Computed values

When Y<sub>4</sub>Ag<sub>3</sub>Ga in R-3m, rhombohedral is calculated with r²SCAN, the B<sub>0</sub> is 72 GPa. When MoNi<sub>5</sub> in P-62m, hexagonal is calculated with r²SCAN, the B<sub>0</sub> is 242 GPa.